First-principles data

an adlayer of CO on Al-terminated NiAl(100), 1.0 nm² cell by r2SCAN+rVV10//rev-vdW-DF2 (remark: not checked against measurements) -> E_ads per adsorbate at 1.0 nm⁻² (average, negative = bound) -2.04 eV, E_ads per adsorbate at 3.0 nm⁻² (average, negative = bound) -1.92 eV, E_ads per adsorbate at 4.0 nm⁻² (average, negative = bound) -1.90 eV, E_ads per adsorbate at 5.0 nm⁻² (average, negative = bound) -1.72 eV, E_ads per adsorbate at 10.0 nm⁻² (average, negative = bound) -1.09 eV, E_ads per adsorbate at 12.1 nm⁻² (average, negative = bound) -1.04 eV